Calculated properties

WHf5Cr2N8 [Cm] / GGA-PBEsol (remark: not the ground state) / average volume per atom: 11 Å³/atom
ZnMg$_2$O$_3$ [P$\bar{3}$m1, trigonal], +2.4% biaxial strain in (0001), no Poisson relaxation / GW (G0W0 from PBE) / computed E$_{gap}$: 5.1 eV
GaInPSb [P3m1, trigonal] / GGA-PBEsol (remark: doubtful) / average electron speed at the Fermi level: 3.644 10⁵ m/s
W2SSe3, sheet / r²SCAN (remark: doubtful) / IP: 5.3 eV